Formula  Space group  Case  Theory  Remark  Formation energy [eV per atom]
CuMgRbS₂  Cmme  -  DFT-PBEsol  -  -1.02
Al₂BaO₆Sn  P4/mmm  -  r2SCAN+rVV10  doubtful: it includes the strain energy of another functional's geometry  -2.59
Au₂Ga₂HfMg₂  R3̄m  -  vdW-DF-cx  doubtful: it includes the strain energy of another functional's geometry  -0.41
Ag₉NiTa₂  I4/mmm  I4/mmm order with 67% unlike pairs  hybrid DFT (HSE06)  doubtful: it includes the strain energy of another functional's geometry  0.48
AlCuTa  Imma  -  DFT-PBEsol  -  -0.28
Co2LiSi  Fm-3m  -  PET-OMat-S (machine-learned potential)  -  -0.42
As₂OS₂  P4/nmm  -  r2SCAN+D3(BJ)  -  -0.33
Br₃Cl₂GeIRb₂  P1  -  optB88-vdW  doubtful: it includes the strain energy of another functional's geometry  -1.43